DFT results

compound	symmetry	functional	remark	magnetization M [Bohr magnetons per atom]
VBeCsS3	Pnma, no. 62	r²SCAN	the magnetic order is undecided	0.33
LaGeO6P	P2/c, no. 13	r2SCAN+rVV10	-	0.00
Ni5TiGe	Immm, no. 71	r²SCAN	-	0.00
Hf2GeN4	Fddd, no. 70	r²SCAN	-	0.00